Computed values

InGaN2 (P-4m2), +1.5% uniaxial strain along [001] / DFT-PBEsol / ⟨ε$_⊥$⟩: -0.560 %
Mo3ReS6Se2 (P-6m2), +1% uniaxial strain along [1-100] / PBE+D3(BJ) / ⟨ε$_⊥$⟩: -0.200 %
Ni2 Pt1 (I4/mmm, No. 139), +0.8% [110] uniaxial strain / DFT-PBE / ⟨ε$_⊥$⟩: -0.310 %
Mo1 Se8 W3 (P$\bar{6}$m2, No. 187), +1.5% [1$\bar{1}$00] uniaxial strain / rev-vdW-DF2 / ⟨ε$_⊥$⟩: -0.291 %
β-LaSc$_3$B$_4$O$_{12}$, -1% [1$\bar{1}$00] uniaxial strain / DFT-PBEsol / ⟨ε$_⊥$⟩: 0.416 %
2H-SnS$_2$ (P$\bar{3}$m1, No. 164), +1% [1$\bar{1}$00] uniaxial strain / PBE+D3(BJ) / ⟨ε$_⊥$⟩: -0.277 %
Mn1 Se3 Sn1 (R3, No. 146), -1% [0001] uniaxial strain / DFT-PBE / ⟨ε$_⊥$⟩: 0.190 %
S3 Si1 Zn1 (R3c, No. 161), +1% [0001] uniaxial strain / DFT-PBE / ⟨ε$_⊥$⟩: -0.157 %
C5 W1 Zr4 (R$\bar{3}$m, No. 166), -3% [0001] uniaxial strain / DFT-PBEsol / ⟨ε$_⊥$⟩: 0.788 %
w-BN (P63mc), +0.5% uniaxial strain along [0001] / DFT-PBEsol / ⟨ε$_⊥$⟩: -0.028 %
18R-ZnS, -0.5% [0001] uniaxial strain / DFT-PBEsol / ⟨ε$_⊥$⟩: 0.124 %
W2MoO9 (P-3m1), -0.8% uniaxial strain along [0001] / DFT-PBEsol / ⟨ε$_⊥$⟩: 0.297 %
Mo1 Se3 Te1 W1 (P3m1, No. 156), -2.4% [0001] uniaxial strain / PBE+D3(BJ) / ⟨ε$_⊥$⟩: 0.194 %
Ga6AlP3As4 (R3m), -3% uniaxial strain along [11-20] / DFT-PBEsol / ⟨ε$_⊥$⟩: 0.692 %
Cu2InGaO4 (P-3m1), -1% uniaxial strain along [0001] / DFT-PBEsol / ⟨ε$_⊥$⟩: 0.420 %
Zr2PbSiO8 (I-4m2), +2.4% uniaxial strain along [001] / DFT-PBEsol / ⟨ε$_⊥$⟩: -0.802 %
Nb1 S7 Se1 W3 (P3m1, No. 156), +0.8% [11$\bar{2}$0] uniaxial strain / r²SCAN+D3(BJ) / ⟨ε$_⊥$⟩: -0.154 %
Li1 O4 P1 Zn1 (I$\bar{4}$, No. 82), +2% [001] uniaxial strain / DFT-PBEsol / ⟨ε$_⊥$⟩: -0.876 %
MnPdCo2 (P4mm), -0.75% uniaxial strain along [001] / DFT-PBE / ⟨ε$_⊥$⟩: 0.364 %
As2 Ca1 Ga2 (R$\bar{3}$m, No. 166), +2% [11$\bar{2}$0] uniaxial strain / DFT-PBE / ⟨ε$_⊥$⟩: -0.456 %
Hf1 Mo1 N2 (P$\bar{6}$m2, No. 187), +1.6% [1$\bar{1}$00] uniaxial strain / DFT-PBEsol / ⟨ε$_⊥$⟩: -0.656 %
Ge2 Si1 Sn1 (I$\bar{4}$2d, No. 122), +2% [001] uniaxial strain / DFT-PBE / ⟨ε$_⊥$⟩: -0.509 %
Cd1 Mg1 O6 Sn2 (R3, No. 146), +3% [0001] uniaxial strain / DFT-r2SCAN / ⟨ε$_⊥$⟩: -0.577 %
ScSnSe2I (I-4m2), +1% uniaxial strain along [001] / DFT-PBE / ⟨ε$_⊥$⟩: -0.301 %
Ni2In-type Mn$_2$Sn, -1% [1$\bar{1}$00] uniaxial strain / DFT-PBE / ⟨ε$_⊥$⟩: 0.318 %
PbCdSSe (P63mc), -2.25% uniaxial strain along [0001] / DFT-PBE / ⟨ε$_⊥$⟩: 0.523 %
C36 Laves phase NbCo$_2$, +2.4% [1$\bar{1}$00] uniaxial strain / DFT-r2SCAN / ⟨ε$_⊥$⟩: -0.646 %
As3 B1 In2 (P3m1, No. 156), -1% [0001] uniaxial strain / DFT-PBEsol / ⟨ε$_⊥$⟩: 0.309 %
smithsonite (ZnCO3) (R-3c), +1% uniaxial strain along [1-100] / DFT-PBEsol / ⟨ε$_⊥$⟩: -0.338 %
Ga2 N1 P1 (P3m1, No. 156), -1.5% [11$\bar{2}$0] uniaxial strain / DFT-PBE / ⟨ε$_⊥$⟩: 0.352 %
Si2CGe (P3m1), +1.5% uniaxial strain along [1-100] / DFT-PBEsol / ⟨ε$_⊥$⟩: -0.368 %
Al2PAs (P3m1), -0.8% uniaxial strain along [0001] / DFT-PBEsol / ⟨ε$_⊥$⟩: 0.170 %